We ran r2SCAN+rVV10 on adsorbed CF3 on the hydroxylated (-111) surface of monoclinic HfO2, with 2.3 terminal and 2.3 bridging OH groups per nm² (coverage 0.76 per nm², intact) (remark: not checked against measurements; a bond of the surface opens) and found that its binding energy to the surface (negative if bound) is -1.11 eV.
We ran optB88-vdW//rev-vdW-DF2 on Al(CH3)Cl2(ads) on CoAl(110) with Al/Co termination (remark: the same calculation in rev-vdW-DF2 missed its lab check; some starts fell apart, so it may be short-lived) and found that its ΔE_ads (negative for stable adsorption) is -1.77 eV and its reaction energy to form it from solid aluminum and gaseous CH4, HCl and H2 is -3.55 eV.
We ran RPBE//rev-vdW-DF2 on the SiHCl3/Rh(111) adsorption system (remark: the same calculation in rev-vdW-DF2 missed its lab check; some starts fell apart, so it may be short-lived) and found that its ΔE_ads (negative for stable adsorption) is 0.54 eV and its ΔEf (vs. HCl(g), SiH4(g), H2(g)) is -1.60 eV.
When imidazole adsorbed on amorphous SiO2 with 4.1 OH per nm² (coverage 0.69 per nm², intact) is calculated with RPBE-D3//r2SCAN+rVV10 (remark: the same calculation in r2SCAN+rVV10 missed its lab check; one small patch, and a learned potential made the glass; the surface is metastable, as it has a lower form), the binding energy to the surface (negative if bound) is -1.29 eV.
We ran rev-vdW-DF2//r2SCAN+rVV10 on Ta(NMe2)5 adsorbed on 4H-SiC(0001), with one OH on each top Si atom (coverage 1.02 per nm², intact) (remark: not checked against measurements; an idealized termination) and found that its binding energy to the surface (negative if bound) is -0.68 eV.
We ran ωB97M-V//r2SCAN+rVV10 on VOCl3 bound to hydroxylated α-Al2O3(0001), areal density of bridging OH 15.3/nm² (coverage 0.73 per nm², intact) (remark: not checked against measurements) and found that its binding energy to the surface (negative if bound) is -0.51 eV.
We ran RPBE-D3//r2SCAN+rVV10 on AlMe3 adsorbed on β-Si3N4(0001) with 6.0 OH and 6.0 NH per nm² (coverage 0.67 per nm², intact) (remark: not checked against measurements; counts from the monomer, though the vapour can be largely dimers; the surface is metastable, as it has a lower form) and found that its binding energy to the surface (negative if bound) is -0.94 eV.
We ran r2SCAN+rVV10 on HfF4 on clean Mo(110) (coverage 0.89 per nm², intact) (remark: this method missed its lab check) and found that its binding energy to the surface (negative if bound) is -2.01 eV.
We ran optB88-vdW//rev-vdW-DF2 on HCl adsorbed on Al/Ir-terminated IrAl(110) (remark: the same calculation in rev-vdW-DF2 missed its lab check) and found that its ΔE_ads (negative for stable adsorption) is -0.30 eV.
We ran optB88-vdW//rev-vdW-DF2 on C2H4(ads) on Ti5Si3(0001) with Si/Ti termination (remark: the same calculation in rev-vdW-DF2 missed its lab check; the program warned about an electronic state) and found that its ΔE_ads (negative for stable adsorption) is -1.86 eV and its formation energy with CH4(g) and H2(g) as reference states is 0.45 eV.
When ZrCl4 on a suspended single layer of WS2 (coverage 0.72 per nm², intact) is calculated with ωB97M-V//r2SCAN+rVV10 (remark: not checked against measurements), the binding energy to the surface (negative if bound) is -0.55 eV.
We ran r2SCAN+rVV10 on acetic acid adsorbed on bare Ge(100), with buckled dimers (p(2×2)) (coverage 0.78 per nm², intact) (remark: this method missed its lab check) and found that its binding energy to the surface (negative if bound) is -1.00 eV.
When GaMe3 adsorbed on fluorinated rutile TiO2(110), with 5.2 terminal F and 5.2 bridging F per nm² (coverage 0.87 per nm², intact) is calculated with r2SCAN+rVV10 (remark: not checked against measurements; the gap nearly closes, so it's sensitive to the cell and method; depends on the slab's thickness; the surface is metastable, as it has a lower form; at best metastable, as a reacted form is lower in r2SCAN+rVV10), the binding energy to the surface (negative if bound) is -0.41 eV.
When MoF6 adsorbed on bare Si0.5Ge0.5(100), with buckled dimers (p(2×2)) (coverage 0.82 per nm², intact) is calculated with RPBE-D3//r2SCAN+rVV10 (remark: the same calculation in r2SCAN+rVV10 missed its lab check; partly dissociated, with a bond stretched by over 18%; the gap nearly closes, so it's sensitive to the cell and method; one random arrangement of the alloy), the binding energy to the surface (negative if bound) is -1.84 eV.
We ran r2SCAN+rVV10 on iPrOH adsorbed on bare Ru(0001) (coverage 0.99 per nm², intact) (remark: this method missed its lab check) and found that its binding energy to the surface (negative if bound) is -1.10 eV.
When N2O adsorbed on the clean NiAl(110) surface (coverage 1.08 per nm², intact) is calculated with vdW-DF2 (remark: the same calculation in r2SCAN+rVV10 missed its lab check; at best metastable, as a reacted form is lower in r2SCAN+rVV10), the binding energy to the surface (negative if bound) is -0.97 eV.
We ran ωB97M-V//r2SCAN+rVV10 on HfCl4/hydroxylated m-ZrO2(-111), bridging OH density 4.5 nm⁻² (coverage 0.75 per nm², intact) (remark: not checked against measurements; a bond of the surface opens) and found that its binding energy to the surface (negative if bound) is -3.70 eV.
We ran rev-vdW-DF2 on phenol adsorbed on bare Cu(111) (coverage 1.14 per nm², intact) (remark: the same calculation in r2SCAN+rVV10 missed its lab check) and found that its binding energy to the surface (negative if bound) is -0.70 eV.
When In(acac)3 adsorbed on hydroxylated β-Ga2O3(010), with 5.8 terminal OH and 5.8 bridging OH per nm² (coverage 0.49 per nm², intact) is calculated with r2SCAN+rVV10 (remark: not checked against measurements; partly dissociated, with a bond stretched by over 18%), the binding energy to the surface (negative if bound) is -1.81 eV.
When CO adsorption on TiN(111) carrying a complete O overlayer in the positions of the next N plane (coverage 1.08 per nm², intact) is calculated with RPA@PBEsol//r2SCAN+rVV10 (remark: not checked against measurements; an idealized termination), the binding energy to the surface (negative if bound) is -0.09 eV.
We ran optB88-vdW//rev-vdW-DF2 on C2H2 adsorbed on CsCl-type RuSi(110) with Ru/Si termination (remark: the same calculation in rev-vdW-DF2 missed its lab check) and found that its ΔE_ads (negative for stable adsorption) is -1.77 eV and its formation energy with CH4(g) and H2(g) as reference states is 2.66 eV.
When SiH3(NiPr2) on hydroxylated wurtzite ZnO (10-10) with 3.0 on-top OH, 3.0 bridging OH and 3.0 co-adsorbed H2O molecules per nm² (coverage 0.75 per nm², intact) is calculated with HSE06-D3//r2SCAN+rVV10 (remark: not checked against measurements; at best metastable, as a reacted form is lower in r2SCAN+rVV10), the binding energy to the surface (negative if bound) is -0.65 eV.
We ran rev-vdW-DF2 on RuO4 adsorbate on a bare β-Mo2N(001) slab (coverage 0.69 per nm², intact) (remark: the same calculation in r2SCAN+rVV10 missed its lab check; partly dissociated, with a bond stretched by over 18%; the surface is metastable, as it has a lower form) and found that its binding energy to the surface (negative if bound) is -8.50 eV.
We ran RPBE//rev-vdW-DF2 on CH3CCH on Al-terminated γ-TiAl(110) (remark: the same calculation in rev-vdW-DF2 missed its lab check) and found that its ΔE_ads (negative for stable adsorption) is -1.51 eV and its formation energy with CH4(g) and H2(g) as reference states is 3.46 eV.